a monoclinic Ta2Nb9(001) slab in #12 (6.2 Å slab) was studied in DFT (r2SCAN), where its surface energy equals 2.68 J/m².

Within hybrid DFT (HSE06), a monoclinic HfTiNi2(010) slab in #11 (9.9 Å slab) (remark: doubtful: it includes the strain energy of another functional's geometry) is found to have a surface energy of 2.23 J/m².

an orthorhombic Nb11Mo(010) slab in #65 (6.9 Å slab) was studied in BEEF-vdW (remark: doubtful: it includes the strain energy of another functional's geometry), where its surface energy equals 2.27 J/m².

Within DFT (PBEsol), the (101) surface of Ir8Pt in I4/mmm (13.9 Å film) is found to have a surface energy of 3.22 J/m².

Within SevenNet-l3i5 (machine-learned potential), a monoclinic Mg2Pd4Sn3(110) slab in #12 (7.8 Å slab) is found to have a surface energy of 0.69 J/m².

Within r2SCAN+rVV10, the (11-20) surface of Ta3Ru4Al in R-3m (10.9 Å film) (remark: doubtful: it includes the strain energy of another functional's geometry) is found to have a surface energy of 2.64 J/m².

Within PBEsol+U, a trigonal ScCuSe2(11-20) slab in #156 (15.5 Å slab) (remark: doubtful: it includes the strain energy of another functional's geometry) is found to have a surface energy of 0.60 J/m².

a hexagonal SrIn5(10-10) slab in #191 (4.5 Å slab) was studied in DFT (LDA) (remark: doubtful: it includes the strain energy of another functional's geometry), where its surface energy equals 0.76 J/m².

Within DFT (PBEsol), an orthorhombic Ti5Sb(010) slab in #65 (6.5 Å slab) is found to have a surface energy of 2.24 J/m².

Within N12, a tetragonal YPtAg2(100) slab in #139 (6.0 Å slab) (remark: doubtful: it includes the strain energy of another functional's geometry) is found to have a surface energy of 1.48 J/m².

a monoclinic Pb2Sn2SeTe3(010) slab in #12 (6.7 Å slab) was studied in HISS (remark: doubtful: it includes the strain energy of another functional's geometry), where its surface energy equals 0.48 J/m².

Within hybrid DFT (HSE06), a tetragonal ScZrTi2P2(100) slab in #107 (7.3 Å slab) (remark: doubtful: it includes the strain energy of another functional's geometry) is found to have a surface energy of 2.05 J/m².

The (100) surface of MgMnGe in P4/nmm (3.8 Å film) was studied in DFT (r2SCAN) (remark: doubtful: it includes the strain energy of another functional's geometry), where its surface energy equals 1.17 J/m².

The (101) surface of BaPbCl4 in P4/mmm (12.2 Å film) was studied in hybrid DFT (HSE06), where its surface energy equals 0.16 J/m².

Within PET-OMat-S (machine-learned potential), the (100) surface of SrAu2Zn2 in P4/nmm (6.8 Å film) is found to have a surface energy of 0.62 J/m².

Within DFT (PBEsol), a cubic BaPdGe(001) slab in #198 (10.1 Å slab) is found to have a surface energy of 0.97 J/m².